{"compound": "trigonal HgTe5", "space_group": "#154", "method": "HSE06", "calculated band gap [eV]": 1.27}